First-principles data

| crystal | symmetry | case | functional | mean binding energy of Li in the voids [eV] | mean voltage on filling with Li [V] | swelling on filling with Li [%] | energy above rivals once filled with Li [meV per atom] |
|---|---|---|---|---|---|---|---|
| Bi1 O5 Sr1 V1 | #61 | element: Li | r2SCAN+U | 0.53 | 0.53 | 0.9 | 36 |